{"formula": "Na2BrF", "sg": "P4/mmm", "case": "(110) surface, 8.4 Å film", "xc": "rSCAN", "VBM depth below vacuum [eV]": 6.9}
{"formula": "NiSi", "case": "film with its surfaces parallel to the (001) planes, thickness of about 11 Å, with substitution of the outermost Si by Al", "xc": "PBE", "workfunction [eV]": 4.0}